Calculated properties

| formula | symmetry | case | method | highest power factor over relaxation time (300 K) [×10¹⁰ W/(m K² s)] | highest power factor over relaxation time (600 K) [×10¹⁰ W/(m K² s)] | highest power factor over relaxation time (900 K) [×10¹⁰ W/(m K² s)] |
|---|---|---|---|---|---|---|
| Cu2ZnSiSeS3 | Cm | holes | HSE06 + SOC | 19 | 50 | 75 |
| tetragonal BaLa₂Se₄ | I-42d | holes | r²SCAN + SOC | 17 | 34 | 43 |